Ca2MgH4As2O10 (P-1): theory against experiment

### Density
| source | value | notes |
|---|---|---|
| PBEsol | 3.507 g/cm³ | calculated |
| experiment | 3.5 g/cm³ | talmessite |
| experiment | 3.483 g/cm³ | talmessite, calculated from unit cell, X-ray |
| experiment | 3.57 g/cm³ | talmessite, measured specific gravity |